Simulation summary

β-AlNi, biaxially strained by +4.5% in the (111) plane by GGA-PBE (remark: without LO-TO splitting) => ω_max(Γ) 308 cm⁻¹
ordered ZnS₀.₄Se₀.₂Te₀.₄ [R3m, no. 160] by Stillinger-Weber (force field) (remark: without LO-TO splitting) => ω_max(Γ) 440 cm⁻¹
α-zirconium, +1% [0001] uniaxial strain by r²SCAN (remark: without LO-TO splitting) => ω_max(Γ) 136 cm⁻¹
rutile tin dioxide by PBE+D3 (remark: without LO-TO splitting) => ω_max(Γ) 700 cm⁻¹ [experiment: highest zone-centre phonon = 777 cm⁻¹ (rutile, single crystal, B2g mode)]